DFT results

| Crystal | Symmetry | Case | Theory | Result |
|---|---|---|---|---|
| Pt₃Te₈ | #148 | neutral interstitial H, 33-atom cell | r2SCAN+D3(BJ) | average DOS within approximately ±0.4 eV of the Fermi level 0.424 states/eV per atom |
| Ni₄Au₂Sn₇ | #12 | - | r2SCAN+rVV10 | average DOS within approximately ±0.4 eV of the Fermi level 0.344 states/eV per atom |
| YPd6Sb4 | P-6m2 | Bi substituting for Sb (6-fold site), 1 in 12 | r2SCAN meta-GGA | average DOS within approximately ±0.4 eV of the Fermi level 0.423 states/eV per atom |
| alpha′-Ag₃In | - | substitutional Mn impurity at the In site, 1 in 8 | DFT-LDA | average DOS within approximately ±0.4 eV of the Fermi level 0.333 states/eV per atom; spin polarisation in the vicinity of the Fermi level -8.64 %; M_tot per cell 4.079 μ_B; highest spin magnetic moment among all atomic sites 3.896 μ_B |
| Y₄SnTe₄ | #12 | substitutional Cd impurity at the Y site (next to 1 Sn and 5 Te), 12.5% Cd | r2SCAN meta-GGA | average DOS within approximately ±0.4 eV of the Fermi level 0.231 states/eV per atom |
| LaCrFeP2 | I-4m2 | V substituting for Cr, 1 in 5 | DFT (PBEsol) | average DOS within approximately ±0.4 eV of the Fermi level 0.794 states/eV per atom; spin polarisation in the vicinity of the Fermi level -9.18 %; M_tot per cell 12.08 μ_B; highest spin magnetic moment among all atomic sites 1.445 μ_B |
| TaWMoP₃ | #25 | neutral W on the Ta site (site 1 of 2), 48-atom cell | SOGGA | average DOS within approximately ±0.4 eV of the Fermi level 0.383 states/eV per atom |
| Ti₄MoCu₃ | #123 | - | DFT (PBEsol) | average DOS within approximately ±0.4 eV of the Fermi level 1.081 states/eV per atom; spin polarisation in the vicinity of the Fermi level 3.31 %; highest spin magnetic moment among all atomic sites 0.555 μ_B |
| Ti₄InSiC₂ | #187 | substitutional B impurity at the C site, 1 in 8 | DFT (PBEsol) | average DOS within approximately ±0.4 eV of the Fermi level 0.383 states/eV per atom |
| B2 OsSi | - | - | HSE06 hybrid DFT | average DOS within approximately ±0.4 eV of the Fermi level 0.104 states/eV per atom |
| Y₂Ni₄AlSi₃ | #21 | substitutional Bi impurity at the Si site (4-fold site), 1 in 9 | HSE06 hybrid DFT | average DOS within approximately ±0.4 eV of the Fermi level 0.408 states/eV per atom |
| MnGaAl | #38 | substitutional Sn impurity at the Al site (site 1 of 2), 1 in 12 | DFT (PBEsol) | average DOS within approximately ±0.4 eV of the Fermi level 0.545 states/eV per atom; spin polarisation in the vicinity of the Fermi level -0.77 %; M_tot per cell 14.46 μ_B; highest spin magnetic moment among all atomic sites 1.405 μ_B |